DFT results

Task: estimate the r2SCAN result for the complex formed by the H interstitial and C on the Si site in beta-silicon nitride (P63/m) (net spin 1 μB at charge 0 and 0 μB at charge -1, in a metastable form at charge -1) (remark: one charge is never the lowest (negative U); it has rearranged away from the named sites; this method missed its lab check).
Answer: acceptor ionization energy (-/0) 3.16 eV and Ec − ε(-/0) 1.82 eV

Task: estimate the r2SCAN with HSE06 band edges result for interstitial Co in 3C-SiC (F-43m) (remark: a lower state may be missing; less sure for a partly filled d or f shell; a charge may not be stable).
Answer: ε(+/2+) − Ev 0.36 eV and Ec − ε(+/2+) 1.87 eV